Q: What does GGA-PBEsol give for a (101)-oriented rutile vanadium dioxide surface (4.8 Å film)?
A: The magnetic moment is 0.33 μB per atom.

Q: What does PBEsol+SOC give for a (112̄0)-oriented surface of BaReF₆ (barium rhenium fluoride) (R3̄m) (3.7 Å film)?
A: The magnetic moment is 0.36 μB per atom.

Task: estimate the optB86b-vdW result for AgLiMnAsTe₄ (I4̄).
Answer: magnetic moment 0.50 μB per atom

Task: estimate the r²SCAN result for a (010)-oriented surface of Mn-Ga-Al compound Mn₆Ga₅Al (Cmmm) (17.1 Å film).
Answer: magnetic moment 1.55 μB per atom

Task: estimate the LDA result for the Co-Pt-Cu compound CoPt₃Cu₃ (R3m).
Answer: magnetic moment 0.23 μB per atom

Q: What does HSE06 give for a (110)-oriented surface of Cr-Ir-Al compound CrIrAl₂ (Fm3̄m) (6.4 Å film)?
A: The magnetic moment is 0.96 μB per atom.

Task: estimate the r²SCAN result for a (100)-oriented GdCuOSe surface (P4/nmm) (3.9 Å film).
Answer: magnetic moment 1.75 μB per atom

Q: What does rev-vdW-DF2 give for a two-dimensional crystal of VSnS₂Se₂ (Pm) (2 layers)?
A: The magnetic moment is 0.12 μB per atom.

Task: estimate the rev-vdW-DF2 result for SrPdMnGe₂ (strontium palladium manganese germanide) (I4̄m2).
Answer: magnetic moment 0.61 μB per atom

Q: What does HSE06 give for a (101̄0) thin film of triiron aluminide (Fe₃Al) (about 9 Å thick ({10-10} on the underlying hexagonal axes), with Ru for the outermost Fe)?
A: The magnetic moment is 1.92 μB per atom.

Q: What does LDA give for the V-Fe compound V₃Fe₂ (P4/mmm)?
A: The magnetic moment is 0.24 μB per atom.

Task: estimate the TASK result for a two-dimensional crystal of LiCrBr₄ (lithium chromium bromide) (P2/m) (1 layer).
Answer: magnetic moment 0.50 μB per atom